Calculated properties

Mg2Ni3Ga (R-3m, No. 166), +3% [1-100] uniaxial strain by PBEsol => avg. transverse strain ε_T -0.675 %
Mg5Co9P7 (P-6, No. 174), +1% [0001] uniaxial strain by PBEsol => avg. transverse strain ε_T -0.283 %
Sr3Fe2O5Br2 (I4/mmm), +1.5% uniaxial strain along [001] by PBE+D3(BJ) => avg. transverse strain ε_T -0.172 %
hcp Hf (P63/mmc), -1% uniaxial strain along [11-20] by r²SCAN => avg. transverse strain ε_T 0.280 %
InGaAlN3 (P3m1), +1.2% uniaxial strain along [0001] by PBEsol => avg. transverse strain ε_T -0.284 %
2H-aluminium nitride, +2.4% [0001] uniaxial strain by PBEsol => avg. transverse strain ε_T -0.450 %
CoPt2Ni2Si4 (P3m1, No. 156), -0.5% [0001] uniaxial strain by PBE => avg. transverse strain ε_T 0.091 %
Fe8PtNi3 (P-3m1, No. 164), +0.75% [0001] uniaxial strain by PBEsol => avg. transverse strain ε_T -0.190 %